orthorhombic HfSb in Cmcm, no. 63, r2SCAN structure, axes a < b < c | r2SCAN+SOC | G/A (ballistic) across (001): 0.222 ×10¹⁵ S/m² | G/A (ballistic) across (100): 0.279 ×10¹⁵ S/m² | G/A (ballistic) across (010): 0.243 ×10¹⁵ S/m² | G/A (ballistic) across (110): 0.271 ×10¹⁵ S/m² | G/A (ballistic) across (101): 0.273 ×10¹⁵ S/m² | G/A (ballistic) across (011): 0.239 ×10¹⁵ S/m²
reaction CN* → C* + N* on Ni-terminated δ-Ni2Si(100) (axes b < a < c) | harmonic transition-state theory on optB88-vdW//rev-vdW-DF2 (remark: the same calculation in rev-vdW-DF2 missed its lab check on barriers; the surface itself rearranges; a much lower path may exist) | log10 of the forward rate coefficient in s⁻¹ at 200 °C: -17.2 | log10 of the forward rate coefficient in s⁻¹ at 300 °C: -12.0 | log10 of the forward rate coefficient in s⁻¹ at 400 °C: -8.4 | log10 of the reverse rate coefficient in s⁻¹ per surface site at 300 °C, for unit coverages of the reacting species: 2.3
gaseous GeHFCl2⁺, doublet, cation of: dichlorofluorogermane | ωB97X-D3(BJ) | Ge–H distance: 1.509 Å | Ge–F distance: 1.683 Å | distance from the germanium centre to a ligand chlorine atom: 2.171 Å | Cl–Ge–Cl valence angle: 76 degrees | ∠Cl–Ge–F: 109 degrees | ∠Cl–Ge–H: 118 degrees
gaseous Al(N(CH3)2)(C2H5)2 | ωB97X-D3(BJ) | net dipole moment: 0.29 D
clean Ir(111), F atom (in F5Mo; bonded to Mo; one of 3 alike) of the adsorbed product of the step MoF6 → MoF5* + F*, coverage 0.98 per nm² | RPBE ΔSCF on r2SCAN+rVV10 geometries (remark: not checked against measurements; the product may have lower forms) | F 1s core-electron binding energy shift (ΔCEBE) relative to F bound to Mo in an isolated MoF6 molecule once the adsorbate-free substrate's work function is added: -3.87 eV
clean Mo(110), reaction WF6 → WF5* + F*, 1.12 nm² cell | RPBE//r2SCAN+rVV10 (remark: r2SCAN+rVV10 missed its lab check on barriers; a higher saddle may lie on the way; a lower path may exist) | apparent barrier (transition state vs. separated reactants): -0.13 eV
alpha-Si3N4, rhenium replacing silicon (Re_Si), on the 6c site with 4 N neighbours at a mean 1.74 Å | r2SCAN with HSE06 band edges (remark: the carriers may be the host's own; a charge may not be stable) | lowest value of q among the stable charge states: -4 e
gas-phase dissociative ionization e⁻ + Ru(CO)2(PMe3) → Ru(CO)(PMe3)⁺ + CO + 2 e⁻ | r2SCAN-D4//ωB97X-D3(BJ) (remark: not checked against measurements) | 0 K thermochemical limit for the reaction: 8.00 eV
amorphous WO3 with 4.1 OH per nm² (a model of tungsten's native oxide), tetrakis(dimethylamido)hafnium adsorbed, 1.46 nm² cell, gas at 10 Pa | transition-state theory on optB88-vdW//r2SCAN+rVV10 (remark: not checked against measurements; one patch of a glass that a learned potential made) | log10 θ_eq of the intact molecule at 250 °C, neglecting reactions: -0.1
layered Al-doped Pca2₁ HfO2, Al on 6.25% of cation sites filling adjacent cation planes ⊥ b in turn, with compensating vacancies on 1.56% of O sites, stress-free, Hf30Al2O63 cell | DFT (LDA) (remark: not checked against measurements) | Hill-averaged bulk modulus: 216 GPa | modulus of rigidity (Hill average): 106 GPa
amorphous indium gallium oxide with an atomic In:Ga ratio of 3:1, O atom (neighbours In at 2.11 Å (which has 6 O), In at 2.12 Å (5 O), In at 2.25 Å (5 O), In at 2.26 Å (6 O)), defect-free, quenched sample 1, 1 eV broadening, energy scale calibrated to ZnO's measured peak | LAK with a full core hole on r2SCAN geometries (remark: such values missed their lab check; a learned potential made the glass) | X-ray absorption onset E_onset at the O K edge (0.25 Mb criterion): 531.38 eV | absorption-weighted mean photon energy ⟨E⟩ at the O K edge from 528 to 548 eV: 538.39 eV | photon energy of the 1st of 4 absorption maxima at the oxygen K edge: 533.1 eV | O K-edge photoabsorption peak location (no. 2 of 4): 538.4 eV | E_peak (O K-edge absorption, peak 3 of 4): 541.3 eV | O K-edge XAS peak position (4th of 4 peaks): 547.0 eV
orthorhombic Ni5Al3 in Cmmm, no. 65, randomly placed Ni vacancies, 6.2 per 100 lattice sites, or 10% of the Ni sites | DFT-PBEsol (remark: a cell changed shape, which a film might not allow) | typical Al–Al NN distance: 2.78 Å | typical interatomic distance from aluminum to the closest nickel atom: 2.38 Å | typical Ni–Ni NN distance: 2.45 Å